DFT results

DFT-PBEsol predicts that tetragonal Sn3PbSSe2Te (space group I4/mmm, no. 139) has a highest zone-centre vibration of the computed cell of 192.2 cm⁻¹.
PET-MAD-S 1.6 (machine-learned potential) gives Hf6Ta2Si2GeC (space group C2) a highest zone-centre vibration of the computed cell of 369.5 cm⁻¹ and an energy of mixing from Hf3TaSiGe and Hf3TaSiC in the Aem2 structure of 57.32 meV/atom.
PET-OMAD-S (machine-learned potential) gives tetragonal ordered Sn0.5Si2.5C (space group P-42m, no. 111) (remark: doubtful: it relaxed to a cell whose proportions differ from the given one's by over 8%) a highest zone-centre vibration of the computed cell of 864.0 cm⁻¹.
SevenNet-0 (machine-learned potential) gives Rb2Na2Cd2TeSe3 (space group Pm) a highest zone-centre vibration of the computed cell of 179.5 cm⁻¹ and an energy of mixing from RbNaCdTe2 and RbNaCdSe2 in the P2/m structure of 2.703 meV/atom.
MACE-MPA-0 (machine-learned potential) predicts that monoclinic ordered In0.5Al0.5ScO3 (space group Cm, no. 8) has a highest zone-centre vibration of the computed cell of 686.6 cm⁻¹.
PET-OMat-S (machine-learned potential) predicts that orthorhombic Ta3MoRh2Co2 (space group Fmm2, no. 42) has a highest zone-centre vibration of the computed cell of 231.5 cm⁻¹ and an energy of mixing from Mo2RhCo and Ta2RhCo in the Pmmm structure of -5.657 meV/atom.
MACE-MPA-0 (machine-learned potential) predicts that Mn3FeC4 (space group Pmm2) has a highest zone-centre vibration of the computed cell of 485.0 cm⁻¹.
SevenNet-0 (machine-learned potential) gives tetragonal La2BiSbO8 (space group I-4, no. 82) a highest zone-centre vibration of the computed cell of 634.0 cm⁻¹.
MACE-MPA-0 (machine-learned potential) gives monoclinic ordered ZnSi0.75Ge0.25O3 (space group Cm, no. 8) a highest zone-centre vibration of the computed cell of 1026 cm⁻¹.
SevenNet-0 (machine-learned potential) predicts that orthorhombic CsK2Li3Se3O12 (space group Imm2, no. 44) has a highest zone-centre vibration of the computed cell of 912.6 cm⁻¹.
PET-OMat-S+D3(BJ) (machine-learned potential) gives monoclinic ordered In0.6Ga0.2Al0.2As0.2Sb0.8 (space group Pm, no. 6) a highest zone-centre vibration of the computed cell of 347.9 cm⁻¹ and an energy of mixing from In4AlAsSb4 and Ga4AlAsSb4 in the R3m structure of 13.47 meV/atom.
PET-OMAD-S (machine-learned potential) predicts that Cs2SnBr2Cl2I2 (space group Fmmm) has a highest zone-centre vibration of the computed cell of 272.4 cm⁻¹ and an energy of mixing from Cs2SnBr4I2 and Cs2SnCl4I2 in the I4/mmm structure of 2.457 meV/atom.